{"compound": "Be12Ta", "space_group": "I4/mmm, no. 139", "method": "GGA-PBE", "D(E) averaged from about 0.4 eV below to about 0.4 eV above E_F [states/eV per atom]": 0.180}
{"compound": "O8RbRu4", "space_group": "I4/m, no. 87", "system": "biaxial ε_∥ = +2.4%, (001) plane", "method": "GGA-PBEsol", "D(E) averaged from about 0.4 eV below to about 0.4 eV above E_F [states/eV per atom]": 0.709, "strain-induced change in total energy [meV/atom]": 8.436, "mean in-plane stress (negative in compression) [GPa]": 4.900}
{"compound": "HfNb2O8Ti", "space_group": "Cmm2, no. 35", "system": "+3% uniaxial deformation along [001]", "method": "LAK", "remark": "doubtful", "D(E) averaged from about 0.4 eV below to about 0.4 eV above E_F [states/eV per atom]": 0.573}
{"compound": "As3Ba4", "space_group": "I-43d, no. 220", "method": "r²SCAN+rVV10", "remark": "doubtful", "D(E) averaged from about 0.4 eV below to about 0.4 eV above E_F [states/eV per atom]": 0.674}
{"compound": "WMoN2", "space_group": "P3m1", "system": "+3% shear strain between [1-100] and [11-20]", "method": "GGA-PBEsol", "D(E) averaged from about 0.4 eV below to about 0.4 eV above E_F [states/eV per atom]": 0.384, "strain-induced change in total energy [meV/atom]": 5.910, "τ [GPa]": 6.321}
{"compound": "HfRu2TiO8", "space_group": "Pm", "system": "at 8 GPa", "method": "r²SCAN", "remark": "doubtful: the average over energy may be far from the value at the Fermi level itself, and can even change the other way", "D(E) averaged from about 0.4 eV below to about 0.4 eV above E_F [states/eV per atom]": 0.485}
{"compound": "Pb2RuNbO6", "space_group": "I4/m", "method": "GGA-PBE", "D(E) averaged from about 0.4 eV below to about 0.4 eV above E_F [states/eV per atom]": 0.305, "spin polarization P close to the Fermi level [%]": -61.94, "max. atomic spin moment m_s [μ_B]": 0.773}
{"compound": "Al9CaPt2", "space_group": "P6/mmm, no. 191", "system": "+2% biaxial strain in (0001), no Poisson relaxation", "method": "GGA-PBE", "D(E) averaged from about 0.4 eV below to about 0.4 eV above E_F [states/eV per atom]": 0.364, "strain-induced change in total energy [meV/atom]": 11.03, "mean in-plane stress (negative in compression) [GPa]": 4.404}
{"compound": "Ni7Pd2Sn3", "space_group": "P3m1, no. 156", "method": "GGA-PBEsol", "D(E) averaged from about 0.4 eV below to about 0.4 eV above E_F [states/eV per atom]": 0.734}
{"compound": "Se5Ta2Te3W2", "space_group": "P3m1, no. 156", "system": "-2.25% biaxial strain in (0001), no Poisson relaxation", "method": "r²SCAN", "remark": "doubtful: the average over energy may be far from the value at the Fermi level itself, and can even change the other way", "D(E) averaged from about 0.4 eV below to about 0.4 eV above E_F [states/eV per atom]": 0.430}
{"compound": "Se4SnW", "space_group": "Pmn21, no. 31", "method": "GGA-PBEsol", "D(E) averaged from about 0.4 eV below to about 0.4 eV above E_F [states/eV per atom]": 0.402}
{"compound": "MoSe8TiW2", "space_group": "Pmm2, no. 25", "system": "under 0.5 GPa", "method": "rev-vdW-DF2", "D(E) averaged from about 0.4 eV below to about 0.4 eV above E_F [states/eV per atom]": 0.320}